Simulation summary

We ran r2SCAN+rVV10 on a Hf atom (bonded to 4 O, and to 2 O of the surface) of intact adsorbed Hf(OMe)4 on hydroxylated monoclinic HfO2(-111) surface (2.3 terminal OH/nm², 2.3 bridging OH/nm²) (coverage = 0.76/nm2) (remark: a bond of the surface opens) and found that its shortest Hf-O bond distance is 1.92 Å, its longest Hf–O bond is 2.17 Å, its distance from Hf to the nearest surface O atom is 2.06 Å, its d_max(Hf–O) to the surface is 2.15 Å and its height above the topmost non-hydrogen atom of the adsorbate-free surface is 0.9 Å.